dielectric-dependent range-separated hybrid r²SCAN run on F on S's site in free-standing monolayer MoS2 (2H) under 4% biaxial tension finished: most stable charge with Fermi level in mid gap = 0.00 e, highest stable charge = 1 e, lowest stable charge = 0.00 e
rev-vdW-DF2 run on In substitutional at the Si site of freestanding single-layer WSi2N4 finished: most stable charge with Fermi level in mid gap = -1 e
dielectric-dependent range-separated hybrid r²SCAN run on S substitutional at the Te site of freestanding single-layer GaTe finished: most stable charge with Fermi level in mid gap = 0.00 e, only stable charge = 0.00 e
HSE run on Sb_B–H_ad complex in free-standing monolayer h-BN finished: most stable charge with Fermi level in mid gap = 0.00 e, highest stable charge = 1 e, lowest stable charge = -1 e
HSE run on Nb on Mo's site beside O on Se's site in free-standing monolayer 2H-MoSe2 finished: most stable charge with Fermi level in mid gap = -1 e, highest stable charge = 0.00 e, lowest stable charge = -1 e